DFT results

wurtzite aluminum nitride (P6₃mc), Be_Al–Hᵢ, ground-state configuration in each charge state | HSE06 (remark: the pair may not be bound; not checked against measurements) | change in defect formation energy at -1.5% volumetric strain under hydrostatic deformation, charge state -2, Fermi level at the VBM 9 meV | change in defect formation energy at +1.5% volumetric strain under hydrostatic deformation, charge state -2, Fermi level at the VBM -17 meV | formation energy at -2% (001) biaxial strain relative to the unstrained crystal, charge state -2, Fermi level at the valence band maximum 262 meV | formation energy at +2% (001) biaxial strain relative to the unstrained crystal, charge state -2, Fermi level at the valence band maximum -352 meV | formation enthalpy change of the defect in charge state -2 with uniaxial loading along [100] to -1% strain, preferred orientation, Fermi energy at the valence-band edge 60 meV | formation enthalpy change of the defect in charge state -2 with uniaxial loading along [100] to +1% strain, preferred orientation, Fermi energy at the valence-band edge -64 meV
C (Fd-3m), Be on C's site next to N on C's site, in its lowest form at each charge | HSE06 | ΔE_f (q = 0) at a hydrostatic volume change ΔV/V_0 = -1.5% 140 meV | ΔE_f (q = 0) at a hydrostatic volume change ΔV/V_0 = +1.5% -141 meV | formation energy shift for q = 0 under -2% in-plane biaxial strain on (001), energetically preferred orientation 191 meV | formation energy shift for q = 0 under +2% in-plane biaxial strain on (001), energetically preferred orientation -440 meV | strain-induced shift in formation energy for the lowest-energy defect orientation, uniaxial stress along [110], -1% strain, q = 0 22 meV | strain-induced shift in formation energy for the lowest-energy defect orientation, uniaxial stress along [110], +1% strain, q = 0 -118 meV
cubic yttrium oxide (Ia3̄), N_O–Si_Y, ground-state configuration in each charge state | HSE06 (remark: the supercell may bias an open shell's anisotropy; not checked against measurements) | change in defect formation energy at -1.5% volumetric strain under hydrostatic deformation, charge state +1, Fermi level at the VBM -154 meV | change in defect formation energy at +1.5% volumetric strain under hydrostatic deformation, charge state +1, Fermi level at the VBM 138 meV | ΔE_f at -2% biaxial strain in the (001) plane, lowest-energy defect orientation, q = +1, E_F = E_VBM -287 meV | ΔE_f at +2% biaxial strain in the (001) plane, lowest-energy defect orientation, q = +1, E_F = E_VBM 161 meV | formation enthalpy change of the defect in charge state +1 with uniaxial loading along [110] to -1% strain, preferred orientation, Fermi energy at the valence-band edge -70 meV | formation enthalpy change of the defect in charge state +1 with uniaxial loading along [110] to +1% strain, preferred orientation, Fermi energy at the valence-band edge 12 meV
zinc-blende ZnTe, Ni_Zn, ground-state configuration in each charge state | HSE06 (remark: not checked against measurements) | change in defect formation energy at -1.5% volumetric strain under hydrostatic deformation, charge state -1, Fermi level at the VBM -38 meV | change in defect formation energy at +1.5% volumetric strain under hydrostatic deformation, charge state -1, Fermi level at the VBM 35 meV | ΔE_f at -2% biaxial strain in the (001) plane, lowest-energy defect orientation, q = -1, E_F = E_VBM -112 meV | ΔE_f at +2% biaxial strain in the (001) plane, lowest-energy defect orientation, q = -1, E_F = E_VBM -70 meV | formation enthalpy change of the defect in charge state -1 with uniaxial loading along [110] to -1% strain, preferred orientation, Fermi energy at the valence-band edge -66 meV | formation enthalpy change of the defect in charge state -1 with uniaxial loading along [110] to +1% strain, preferred orientation, Fermi energy at the valence-band edge -20 meV
rutile tin dioxide, Co_Sn, ground-state configuration in each charge state | HSE06 (remark: the supercell may bias an open shell's anisotropy; not checked against measurements) | change in defect formation energy at -1.5% volumetric strain under hydrostatic deformation, charge state -1, Fermi level at the VBM -76 meV | change in defect formation energy at +1.5% volumetric strain under hydrostatic deformation, charge state -1, Fermi level at the VBM 69 meV | formation energy at -2% (001) biaxial strain relative to the unstrained crystal, charge state -1, Fermi level at the valence band maximum -120 meV | formation energy at +2% (001) biaxial strain relative to the unstrained crystal, charge state -1, Fermi level at the valence band maximum 83 meV | ΔE_f (q = -1, E_F = E_VBM) at -1% strain under uniaxial stress along [100] -8 meV | ΔE_f (q = -1, E_F = E_VBM) at +1% strain under uniaxial stress along [100] 12 meV
4H-silicon carbide, Be_Si–N_C, ground-state configuration in each charge state | HSE06 (remark: not checked against measurements) | change in defect formation energy at -1.5% volumetric strain under hydrostatic deformation, charge state -1, Fermi level at the VBM -87 meV | change in defect formation energy at +1.5% volumetric strain under hydrostatic deformation, charge state -1, Fermi level at the VBM 77 meV | formation energy at -2% (001) biaxial strain relative to the unstrained crystal, charge state -1, Fermi level at the valence band maximum -341 meV | formation energy at +2% (001) biaxial strain relative to the unstrained crystal, charge state -1, Fermi level at the valence band maximum 107 meV | formation enthalpy change of the defect in charge state -1 with uniaxial loading along [100] to -1% strain, preferred orientation, Fermi energy at the valence-band edge -116 meV | formation enthalpy change of the defect in charge state -1 with uniaxial loading along [100] to +1% strain, preferred orientation, Fermi energy at the valence-band edge 6 meV
wurtzite gallium nitride (P6₃mc), As_N–Mn_Ga, ground-state configuration in each charge state | HSE06 (remark: not checked against measurements) | change in defect formation energy at -1.5% volumetric strain under hydrostatic deformation, charge state +1, Fermi level at the VBM 288 meV | change in defect formation energy at +1.5% volumetric strain under hydrostatic deformation, charge state +1, Fermi level at the VBM -281 meV | formation energy at -2% (001) biaxial strain relative to the unstrained crystal, charge state +1, Fermi level at the valence band maximum 796 meV | formation energy at +2% (001) biaxial strain relative to the unstrained crystal, charge state +1, Fermi level at the valence band maximum -630 meV | formation enthalpy change of the defect in charge state +1 with uniaxial loading along [100] to -1% strain, preferred orientation, Fermi energy at the valence-band edge 130 meV | formation enthalpy change of the defect in charge state +1 with uniaxial loading along [100] to +1% strain, preferred orientation, Fermi energy at the valence-band edge -144 meV
alpha-alumina, Cl_O–Si_Al, ground-state configuration in each charge state | HSE06 (remark: the supercell may bias an open shell's anisotropy; not checked against measurements) | change in defect formation energy at -1.5% volumetric strain under hydrostatic deformation, charge state -1, Fermi level at the VBM 546 meV | change in defect formation energy at +1.5% volumetric strain under hydrostatic deformation, charge state -1, Fermi level at the VBM -541 meV | formation energy at -2% (001) biaxial strain relative to the unstrained crystal, charge state -1, Fermi level at the valence band maximum 1241 meV | formation energy at +2% (001) biaxial strain relative to the unstrained crystal, charge state -1, Fermi level at the valence band maximum -1469 meV | formation enthalpy change of the defect in charge state -1 with uniaxial loading along [100] to -1% strain, preferred orientation, Fermi energy at the valence-band edge 155 meV | formation enthalpy change of the defect in charge state -1 with uniaxial loading along [100] to +1% strain, preferred orientation, Fermi energy at the valence-band edge -328 meV
fluorite calcium fluoride, La_Ca–V_F, ground-state configuration in each charge state | HSE06 (remark: not checked against measurements) | ΔE_f (q = 0) at a hydrostatic volume change ΔV/V_0 = -1.5% 106 meV | ΔE_f (q = 0) at a hydrostatic volume change ΔV/V_0 = +1.5% -104 meV | formation energy shift for q = 0 under -2% in-plane biaxial strain on (001), energetically preferred orientation 203 meV | formation energy shift for q = 0 under +2% in-plane biaxial strain on (001), energetically preferred orientation -209 meV | strain-induced shift in formation energy for the lowest-energy defect orientation, uniaxial stress along [110], -1% strain, q = 0 24 meV | strain-induced shift in formation energy for the lowest-energy defect orientation, uniaxial stress along [110], +1% strain, q = 0 -30 meV
alpha-quartz SiO2 (P3221), Hf on Si's site next to S on O's site, in its lowest form at each charge | HSE06 (remark: the supercell may bias an open shell's anisotropy; not checked against measurements) | change in defect formation energy at -1.5% volumetric strain under hydrostatic deformation, charge state +1, Fermi level at the VBM 73 meV | change in defect formation energy at +1.5% volumetric strain under hydrostatic deformation, charge state +1, Fermi level at the VBM -59 meV | formation energy at -2% (001) biaxial strain relative to the unstrained crystal, charge state +1, Fermi level at the valence band maximum 193 meV | formation energy at +2% (001) biaxial strain relative to the unstrained crystal, charge state +1, Fermi level at the valence band maximum -104 meV | formation enthalpy change of the defect in charge state +1 with uniaxial loading along [100] to -1% strain, preferred orientation, Fermi energy at the valence-band edge -44 meV | formation enthalpy change of the defect in charge state +1 with uniaxial loading along [100] to +1% strain, preferred orientation, Fermi energy at the valence-band edge -72 meV
diamond-cubic germanium, Ga_Ge–Hᵢ, ground-state configuration in each charge state | HSE06 | ΔE_f (q = 0) at a hydrostatic volume change ΔV/V_0 = -1.5% 79 meV | ΔE_f (q = 0) at a hydrostatic volume change ΔV/V_0 = +1.5% -77 meV | formation energy shift for q = 0 under +2% in-plane biaxial strain on (001), energetically preferred orientation -139 meV | strain-induced shift in formation energy for the lowest-energy defect orientation, uniaxial stress along [110], -1% strain, q = 0 23 meV | strain-induced shift in formation energy for the lowest-energy defect orientation, uniaxial stress along [110], +1% strain, q = 0 -45 meV
ZB gallium arsenide, C_As–Ga_As, ground-state configuration in each charge state | HSE06 (remark: the spin is unsure) | change in defect formation energy at -1.5% volumetric strain under hydrostatic deformation, charge state +1, Fermi level at the VBM -106 meV | change in defect formation energy at +1.5% volumetric strain under hydrostatic deformation, charge state +1, Fermi level at the VBM 92 meV | ΔE_f at +2% biaxial strain in the (001) plane, lowest-energy defect orientation, q = +1, E_F = E_VBM 200 meV | formation enthalpy change of the defect in charge state +1 with uniaxial loading along [110] to -1% strain, preferred orientation, Fermi energy at the valence-band edge -15 meV | formation enthalpy change of the defect in charge state +1 with uniaxial loading along [110] to +1% strain, preferred orientation, Fermi energy at the valence-band edge 14 meV